Calculated properties

As measured, YSb (Fm-3m) has a formation enthalpy of -53 kcal/mol, or -1.15 eV/atom (NaCl type). Calculations on NaCl-type YSb with PBE yield a ΔHf of -1.19 eV/atom.